r2SCAN meta-GGA run on LaPd4CuGa2 in #166 finished: lanthanum 5d occupation number per atom = 2.0, centre of gravity of the occupied La 5d states with respect to the Fermi energy = -2.11 eV, lanthanum 4f occupation number per atom = 0.2, centre of gravity of the occupied La 4f states with respect to the Fermi energy = -1.91 eV, palladium 4d occupation number per atom = 9.3, centre of gravity of the occupied Pd 4d states with respect to the Fermi energy = -3.42 eV
r2SCAN meta-GGA run on Sr3Pd3Ga in #12 finished: palladium 4d occupation number per atom = 9.6, centre of gravity of the occupied Pd 4d states with respect to the Fermi energy = -2.81 eV, gallium 4s occupation number per atom = 1.5, centre of gravity of the occupied Ga 4s states with respect to the Fermi energy = -6.19 eV, gallium 4p occupation number per atom = 2.3, centre of gravity of the occupied Ga 4p states with respect to the Fermi energy = -2.52 eV
r2SCAN+rVV10 run on C6H7Br2NO in #14 finished: nitrogen 2p occupation number per atom = 3.5, normalized first moment of the occupied N 2p projected density of states about the VBM = -3.31 eV, bromine 4p occupation number per atom = 5.0, normalized first moment of the occupied Br 4p projected density of states about the VBM = -1.77 eV
r2SCAN meta-GGA run on Bi14Mo5O36 in #5 finished: bismuth 6s occupation number per atom = 1.8, normalized first moment of the occupied Bi 6s projected density of states about the VBM = -7.91 eV, bismuth 6p occupation number per atom = 1.3, normalized first moment of the occupied Bi 6p projected density of states about the VBM = -3.39 eV, molybdenum 4d occupation number per atom = 3.4, normalized first moment of the occupied Mo 4d projected density of states about the VBM = -4.34 eV
r2SCAN+rVV10 run on C7H15B10N in P-1 finished: nitrogen 2p occupation number per atom = 3.5, normalized first moment of the occupied N 2p projected density of states about the VBM = -2.72 eV
r2SCAN meta-GGA run on TlPHS3 in #12 finished: sulfur 3p occupation number per atom = 4.5, normalized first moment of the occupied S 3p projected density of states about the VBM = -2.41 eV
r2SCAN+rVV10 run on C5H6OS2 in #14 finished: sulfur 3p occupation number per atom = 3.9, normalized first moment of the occupied S 3p projected density of states about the VBM = -3.51 eV
r2SCAN meta-GGA run on NbMnRuSi in #216 finished: silicon 3p occupation number per atom = 2.9, centre of gravity of the occupied Si 3p states with respect to the Fermi energy = -4.52 eV